Q: What does MACE-MPA-0 (machine-learned potential) give for NaKAuP (Ama2)?
A: The mean atomic volume is 25.8 Å^3/atom.

Q: What does SCAN give for BaYBS4 (C2/m) (remark: doubtful: it includes the strain energy of another functional's geometry)?
A: The formation energy from the elements is -1.80 eV/atom.

Q: What does PBEsol give for La2RuP (Amm2)?
A: The formation energy from the elements is -0.82 eV/atom.

Task: estimate the SevenNet-0 (machine-learned potential) result for Mg2Sc6NO (Fm-3m).
Answer: lowest ω_opt(Γ) (< 0 if imaginary) 103.7 1/cm

Q: What does CHGNet 0.3.0+D3(BJ) (machine-learned potential) give for CuGaI4 (I-4) (at 2 GPa)?
A: The lowest ω_opt(Γ) (< 0 if imaginary) is 41.67 1/cm.

Task: estimate the LDA result for Ge5C (P3m1).
Answer: lowest ω_opt(Γ) (< 0 if imaginary) 60.70 1/cm

Task: estimate the PET-OMAD-S (machine-learned potential) result for BaCaPd2Al4 (Amm2).
Answer: lowest ω_opt(Γ) (< 0 if imaginary) 79.91 1/cm

Q: What does PBEsol give for InB2AsSb2 (P3m1)?
A: The lowest ω_opt(Γ) (< 0 if imaginary) is 22.18 1/cm.

Q: What does HISS give for Sc3S2 (R-3m) (under uniaxial strain of +2.4% in the [0001] direction)?
A: The DOS within ~0.2 eV of EF is 0.520 states/eV per atom.

Q: What does r2SCAN give for Ba4Hf3ZrO12 (P4/mmm)?
A: The lowest ω_opt(Γ) (< 0 if imaginary) is 56.98 1/cm, the mean electronic dielectric constant ε∞ is 4.370, the n∞ (orientational average) is 2.090 and the birefringence Δn (ne − no) is 0.001.

Task: estimate the HSE06 result for MnFe5 (F-43m) (at p = 5 GPa) (remark: doubtful: the run may have ended in a false, metastable or unconverged electronic or spin state; without LO-TO splitting).
Answer: highest optical phonon frequency at Γ 352 1/cm

Q: What does HSE06 give for MnBeZn2O4 (I-42m) (under uniaxial strain of -0.8% in the [110] direction) (remark: without LO-TO splitting)?
A: The highest optical phonon frequency at Γ is 663 1/cm.

Q: What does WC give for BeCuF4 (P21/c) (remark: doubtful: it includes the strain energy of another functional's geometry)?
A: The formation energy from the elements is -2.16 eV/atom.

As measured, unstrained ZnSe (F-43m) has a band gap of 2.58 eV (298 K).
Task: estimate the vdW-DF-cx result for zinc selenide (ZnSe) (P3m1) ((0001)-plane biaxial strain: +3%, cell clamped out of plane).
Answer: theoretical lowest direct band-gap energy E_dir 1.031 eV

Task: estimate the SCAN+rVV10 result for CaPdGaGe (R3m).
Answer: DOS within ~0.2 eV of EF 0.424 states/eV per atom and ⟨vF⟩ 6.099 10⁵ m/s

Task: estimate the PBEsol result for Sr2CaPbTe4 (P2/m) (+0.5% uniaxial strain along [001]) (remark: without LO-TO splitting).
Answer: highest optical phonon frequency at Γ 175 1/cm